First-principles data

We ran PBEsol on the (0001) facet of D019 PtCo3 (slab thickness = 6.1 Å) and found that its workfunction is 5.16 eV.